First-principles data

## CuMg2O3 [Immm]
r²SCAN+U results
average volume per atom: 9.3 Å³/atom

## hexagonal In<sub>2</sub>AuMg<sub>6</sub> [P-62m]
r²SCAN results
average volume per atom: 21.5 Å³/atom

## hexagonal Sc<sub>5</sub>Sb [P-62m]
r²SCAN results
average volume per atom: 23.3 Å³/atom

## hexagonal CeHSe [P6<sub>3</sub>/mmc]
r²SCAN results
average volume per atom: 19.0 Å³/atom